Calculated properties

We ran r2SCAN with spin–orbit coupling on n-type carriers in La(H₂PO₂)₃ in P-1 (remark: The electrons are so heavy that they may hop rather than move in bands, which the calculation assumes) and found that its S (300 K, doping 1e+18 cm⁻³) is -845 uV/K, its S (300 K, doping 1e+19 cm⁻³) is -646 uV/K, its S (300 K, doping 1e+20 cm⁻³) is -448 uV/K and its S (300 K, doping 1e+21 cm⁻³) is -246 uV/K.